Q: What does hybrid DFT (HSE06) give for zinc blende indium(III) antimonide in F-43m (-0.8% biaxial strain in the (110) plane)?
A: The theoretical E_gap is 0.38 eV.
As measured, unstrained InSb (zincblende, F-43m) has a band gap of 0.18 eV (298 K).

Task: estimate the HSE06+D3(BJ) result for GeAsSe in Pnna.
Answer: theoretical E_gap 2.35 eV

Task: estimate the DFT (r2SCAN) result for hexagonal lanthana in P-3m1.
Answer: bulk modulus K 122 GPa
In experiments on La2O3 (P-3m1), the bulk modulus is 113 GPa (A-type hexagonal).

Q: What does DFT (PBEsol) give for Ga4SiC4 in P63mc?
A: The ΔE_f is 0.38 eV atom⁻¹.